One Xe atom in Si32C16O48H32 supercell representing OSG (SiCOH) with one CH2 bridge per three oxygen bridges (at one cell's bottleneck, in a ring of 8 Si, 1 C and 7 O atoms, centred 1.81 Å from the nearest atom of the undisturbed glass, closest contact Xe to H 2.71 Å) was studied in r2SCAN on r2SCAN+rVV10 geometries (remark: not checked against measurements; the glass is a bond-switching model), where its barrier to permeation (highest point of the easiest path through the glass, relative to the free gas) equals 1.52 eV and its barrier to diffusion (highest point of the easiest path through the glass, relative to the lowest site) equals 1.58 eV.

Cl on S's site with added H near the interface of amorphous HfO2 on monolayer MoS2 (1.3 Å into the monolayer MoS2 from interface 1) was studied in HSE06+D3(BJ) (remark: one site in one model; a lower electronic state wasn't relaxed; includes a wider rearrangement of the stack; its depth differs with its charge; not checked against measurements), where its binding energy (positive if bound) relative to interstitial H 0.2 Å into the amorphous HfO2 (Fermi level at the CBM of monolayer MoS2) equals -0.63 eV.

Within PBEsol (partly with r2SCAN force constants) + T-matrix, a boron interstitial (B_i) in c-Si (charge +1) (remark: not checked against measurements; from a small supercell, whose images affect the defect strongly) is found to have a resonant phonon-scattering frequency of 6.5 THz.

amorphous CaMgSi2O6 with one added Co atom (charge +1, Fermi level at mid-gap, mean over cells' lowest sites) was studied in DFT-r2SCAN (remark: not checked against measurements; a learned potential made the glass; the glass settled further in some cells), where its solution energy (against bulk Co) equals 1.51 eV and its solution energy (against a free Co atom) equals -3.11 eV.

the second intermediate in the aqueous cleavage of the Ge-N bond of Ge(OH)3-NHGeH3 (a cluster model of germanium oxynitride) by acid hydrolysis with H3O⁺ (3 further explicit waters, etchant at 1 mol/L, associative path; at this point: adduct) was studied in ωB97M-V/SMD//B3LYP-D4, where its Ge-N Wiberg bond order (bond to the leaving group) equals 0.48, its intrinsic atomic orbital charge on the central Ge equals 1.70 e and its intrinsic atomic orbital charge on the leaving N equals -0.86 e.

a free-standing (0001) film of 3 cation layers cut from wurtzite (P63mc) ZnO (2×2 cell, with 2 × (F⁻ added on the positive face and H⁺ added on the negative face) per 36 Å² cell) was studied in r2SCAN+rVV10 (remark: not checked against measurements), where its mean bond length of O bound to 3 cations (at the polarization's negative face) equals 1.90 Å, its mean Bader charge of O bound to 3 cations (at the polarization's negative face) equals -1.25 e, its mean bond length of OH bound to 3 cations (at the polarization's negative face) equals 2.05 Å and its mean Bader charge of OH bound to 3 cations (at the polarization's negative face) equals -0.65 e.

Within r2SCAN-D4//PBE0-D3(BJ), the gas-phase reaction Ti(OMe)3(OiPr) → Ti(OMe)3 + OiPr (remark: not checked against measurements) is found to have a bond dissociation enthalpy at 298 K of 403.0 kJ/mol.

the conversion of [TiO(C2O4)(OH)2]²⁻ and C2H2O4 to [Ti(C2O4)2(OH)2]²⁻ and H2O in the aqueous phase (ligand, in any protonation state: oxalate) was studied in ωB97M-V/C-PCM//B3LYP-D4 with no outer waters (remark: not checked against measurements, and ωB97M-V/SMD's mean absolute error on binding constants is 8.1 log units), where its log10 of the equilibrium constant at 25 °C equals 20.5.

a 3-layer stack of InSe in AbbA BccB CbbC stacking (sites lettered from the bottom, anions in capitals) was studied in rev-vdW-DF2 (remark: not checked against measurements), where its spacing between the facing atomic planes of layers 1 and 2 (from the bottom) equals 3.001 Å and its spacing between the facing atomic planes of layers 2 and 3 (from the bottom) equals 3.074 Å.

A germanium-for-niobium substitution (Ge_Nb) in B-Nb2O5 (C2/c, No. 15) was studied in DFT-HSE06 (remark: a charge may not be stable; not checked against measurements), where its emission width at 300 K (electron capture at charge 0) equals 0.78 eV.

Within DFT-r2SCAN, an O atom (bonded to 3 In and 1 Zn; 3.31 Å from the defect) at interstitial H (charge +1; as a hydroxyl; nearest metals In at 2.6 Å, In at 2.7 Å, Zn at 2.9 Å, In at 3.2 Å and In at 3.3 Å) in non-crystalline In–Ga–Zn oxide with [In]:[Ga]:[Zn] = 4:2:3 (remark: not checked against measurements; a learned potential made the glass; without the cell's charged background, about 0.2 eV higher per unit of positive charge; with the core hole its sign may differ) is found to have an initial-state O 1s binding-energy shift (relative to its element's mean in the defect-free film) of 0.11 eV and an initial-state O 1s binding-energy shift (relative to the same atom without the defect) of 0.08 eV.

Within ωB97M(2)//PBE0-D3(BJ), the gas-phase reaction Hf(NEtMe)4 + H2S → Hf(NEtMe)3(SH) + HNEtMe (remark: not checked against measurements; the barrier from the reactants' complex may be much higher) is found to have an activation enthalpy at 298 K (one step, from separated reactants) of 4.8 kJ/mol.

Within ωB97M-V/SMD//B3LYP-D4 with 12 explicit outer waters, the monoanion [CoCl3(H2O)3]⁻ in water solution (octahedral, quartet) is found to have a total intrinsic atomic orbital charge on the outer waters of -0.15 e.

a regular Si-N bond near the interface of nitrided SiO2 on Si(001) (1.5 Å into the amorphous SiO2 from interface 1, total charge 0, reaction: Si-N + H2 → Si-H + H-N) was studied in DFT-r2SCAN (remark: one path at one site in one model; may include a change elsewhere in the stack; the reactants have a lower arrangement; not checked against measurements), where its energy of the initial state relative to the neutral site alone and H2 in the gas equals 0.40 eV.

Within PBE0-D3(BJ)//ωB97X-D3(BJ), the gas-phase ion-pair formation e⁻ + Ga(OEt)3 → Ga(OEt)2⁻ + OEt⁺ (rearranged) + e⁻ (remark: not checked against measurements) is found to have a thermochemical threshold energy at 0 K of 7.75 eV.

HNMe2 adsorbed on Ge(100)-(2×1), with one OH and one H on each dimer, and every OH on the same side of the row (coverage 0.78 per nm², intact) was studied in r2SCAN+rVV10 (remark: not checked against measurements), where its adsorption energy (negative if bound) equals -0.82 eV.

Within r2SCAN+rVV10, the ligand transfer F* + Si(CH3)3(NMe2) → NMe2* + SiF(CH3)3, which hands NMe2 to a top Al atom (originally bonded to 3 O and 3 F) on α-Al2O3(0001) slab with a fluorinated surface holding 15.3 F per nm² (1.37 nm² cell) (remark: a surface atom is also pulled from its site; the product has a lower form) is found to have a length of the new N-Al bond in the product of 1.74 Å.

Within r2SCAN+rVV10, the Ruddlesden-Popper phase Ba2SnO4 (stress-free, space group I4/mmm) (remark: not checked against measurements) is found to have a share of O in the valence band edge of 0.93, a share of Ba in the valence band edge of 0.06, a share of O in the conduction band edge of 0.49, a share of Sn in the conduction band edge of 0.44 and a share of Ba in the conduction band edge of 0.07.

An O atom (bonded to 2 In and 1 Ga; 4.00 Å from the defect) at an O vacancy holding one H (charge +1; as H on metal; the missing O was bonded to 1 In and 2 Zn; nearest metals Zn at 1.8 Å, In at 2.0 Å, Zn at 2.8 Å, Zn at 2.9 Å and Zn at 3.0 Å) in amorphous In-Ga-Zn oxide (In:Ga:Zn = 1:1:2) was studied in DFT-r2SCAN (remark: not checked against measurements; a learned potential made the glass; without the cell's charged background, about 0.2 eV higher per unit of positive charge; with the core hole its sign may differ), where its initial-state O 1s binding-energy shift (relative to its element's mean in the defect-free film) equals -0.26 eV and its initial-state O 1s binding-energy shift (relative to the same atom without the defect) equals -0.13 eV.

Within CCSD(T)//ωB97X-D3(BJ), the vapor-phase conversion of BCl3 and BH3 into BHCl2 and BH2Cl by exchange of ligands (remark: not checked against measurements) is found to have a transition-state enthalpy at 298 K (relative to the separated reactants, singlet path, step 2 of 2) of -12.9 kJ/mol.

Within DFT-r2SCAN, the Σ3 (552)/(112)[1-10] asymmetric tilt grain boundary in CsCl-type RhAl (remark: not checked against measurements) is found to have a grain boundary energy of 1.597 J/m² and an excess volume per area of 0.41 Å.

Within ωB97M-V//ωB97X-D3(BJ), gaseous SiHCl2Br (name: bromodichlorosilane) (remark: not checked against measurements) is found to have an adiabatic electron affinity of 0.64 eV and an anion vertical detachment energy of 2.67 eV.

Within DFT-r2SCAN, Ag at the Σ13 (320)[001] symmetric tilt grain boundary in fcc Cu (substituting on the most compressed Cu site, one solute atom per 0.69 nm²) (remark: this method missed its lab check) is found to have a segregation energy from a substitutional site in bulk Cu (negative if bound) of 0.11 eV.

An O atom (bonded to 3 In and 1 Zn; 2.43 Å from the defect) at an O vacancy (charge 0; the missing O was bonded to 1 In and 3 Zn; nearest metals In at 1.5 Å, Zn at 2.0 Å, Zn at 2.1 Å, Zn at 2.2 Å and Ga at 3.9 Å) in InGaZnO4 (amorphous) was studied in DFT-r2SCAN (remark: not checked against measurements; a learned potential made the glass; with the core hole its sign may differ), where its initial-state O 1s binding-energy shift (relative to its element's mean in the defect-free film) equals -0.26 eV and its initial-state O 1s binding-energy shift (relative to the same atom without the defect) equals 0.24 eV.

CdCl2-type NiCl2 was studied in optB88-vdW//rev-vdW-DF2 (remark: not checked against measurements; open d shells are described poorly without a U), where its harmonic free energy of formation at 200 °C (from solid Ni and Cl2 gas at 1 bar) equals -0.591 eV/atom, its harmonic free energy of formation at 300 °C (from solid Ni and Cl2 gas at 1 bar) equals -0.539 eV/atom and its harmonic free energy of formation at 400 °C (from solid Ni and Cl2 gas at 1 bar) equals -0.487 eV/atom.

SiH2I2 adsorbed on the Co/Si termination of CoSi(100) was studied in rev-vdW-DF2 (remark: this method missed its lab check on binding energies; an adsorbate has partly split; some starts fell apart, so it may be short-lived), where its harmonic free energy of adsorption at 10 Pa (200 °C) equals -1.20 eV, its harmonic free energy of adsorption at 10 Pa (300 °C) equals -0.94 eV and its harmonic free energy of adsorption at 10 Pa (400 °C) equals -0.68 eV.

Within r2SCAN+rVV10, the reaction H* + H* → H2(g) (recombinative desorption) at two top atoms that surface each other across a trough (Al-H and N-H) on otherwise unpassivated AlN(10-10) surface (1.23 nm² cell) (remark: this method missed its lab check on barriers) is found to have an activation barrier of 1.13 eV, a reverse barrier (from the adsorbed products) of 0.02 eV and an overall barrier (largest rise from any state to a later one, desorption included) of 1.38 eV.

Within DFT-r2SCAN, wurtzite Al0.75Sc0.25N with Y on 16.7% of the cation sites ((0001) film at +3% biaxial strain, one quasi-random Al28Sc12Y8N48 cell) (remark: not checked against measurements) is found to have a lattice constant a of 3.455 Å and a lattice constant c of 4.873 Å.

the reaction Ru(cymene)(tmm)* → Ru(cyclo[C(CH(CH3)2)CHCHC(CH2)CHCH])(tmm)* + H* on Ru(0001) precovered with 10.1 H per nm² (1.59 nm² cell, cymene: p-cymene, tmm: trimethylenemethane) was studied in rev-vdW-DF2 (remark: this method missed its lab check on clean surfaces' barriers; the search may have missed a lower arrangement of the layer), where its activation barrier from the adsorbed reactant equals 0.18 eV and its energy of the transition state less that on the clean surface, both relative to the gas equals 0.42 eV.

Within optB88-vdW//rev-vdW-DF2, the reaction H2* + Cl* → HCl* + H* on W(110) (remark: not checked against measurements) is found to have a reaction energy (each species adsorbed separately) of 1.32 eV.

Within r2SCAN+rVV10//rev-vdW-DF2, surface-bound HI on aluminum-terminated RuAl(100) (remark: the same calculation in rev-vdW-DF2 missed its lab check) is found to have an adsorption energy (negative if bound) of -0.35 eV.

Within DFT-HSE06, interstitial hydrogen near the HfO2/Si(001) heterointerface (2.2 Å into the amorphous HfO2 from interface 1, the upper (001) face of Si against HfO2, bonded to 1 O at charge +1, bonded to 1 Hf + 1 Si at charge -1) (remark: one site in one model) is found to have a net spin moment (charge state +1) of 0.00 μB, a length of the H atom's shortest bond, to O (charge state +1) of 0.965 Å and an intrinsic atomic orbital (IAO) charge of the H atom (charge state +1) of 0.38 e.